Simulation summary

r²SCAN+rVV10 gives Zr(NMe2)4 adsorbed on fluorinated anatase TiO2(101), with 5.2 terminal F and 5.2 bridging F per nm² (non-dissociative adsorption, θ = 0.86 nm⁻²) (remark: the gap nearly closes, so it's sensitive to the cell and method; at best metastable, as a reacted form is lower in r2SCAN+rVV10) a net Bader charge of the adsorbate of 0.96 e, a vacuum-level change caused by the adsorbate of -2.52 eV and an absolute value of the Hirshfeld magnetic moment on the adsorbate of 0.99 μB.

r²SCAN ΔSCF predicts that an O atom (neighbours Zn at 1.88 Å (which has 4 O), Zn at 1.97 Å (3 O), Zn at 1.98 Å (4 O), Zn at 2.05 Å (4 O); 2.69 Å from the defect) at an O vacancy holding one H (charge -1; as H on metal; the missing O was bonded to 1 In, 1 Ga and 2 Zn; nearest metals Ga at 1.7 Å, Zn at 1.9 Å, In at 2.1 Å, Zn at 2.2 Å and Zn at 3.4 Å) in a-InGaZnO$_4$ cooled at a rate of 270 × 10¹² K/s (remark: not checked against measurements; a learned potential made the glass; metals trap two of the electrons, and in HSE06 such forms are almost never as stable as charge +1; without the cell's charged background, about 0.2 eV higher per unit of positive charge) has a ΔBE(O 1s) relative to the O mean in the defect-free film of -0.08 eV.

ωB97M-V/SMD//B3LYP-D4 predicts that the second transition state in the aqueous oxidation of the Ge-Si bond of GeH(SiH3)(OH)-SiH3 (a cluster model of SiGe) by peracetic acid with HF (3 further explicit waters, etchant at 1 mol/L, its parts already together, multistep oxidation; at this point: Ge-O forms, Ge-Si breaks, O-O breaks and 3 H transfers) has a Wiberg bond index (WBI) for the Ge-Si bond to the departing group of 0.71, an IAO charge on the central Ge atom of 0.36 e, an IAO charge on the leaving Si of 0.70 e and a Ge-O Wiberg bond order (forming bond) of 0.15.

r²SCAN predicts that the complex formed by a vacancy on the Al sublattice and C replacing Al in alpha-Al$_2$O$_3$ (R$\bar{3}$c) (charge +3, C3 symmetry, local vibrational mode: the highest of 2, 2-fold degenerate) (remark: its lab check passed, but had no case like this; the ground state's spin is unsure) has a Δω$_{harm}$ (¹²C→¹³C at defect C) of -42.3 cm⁻¹.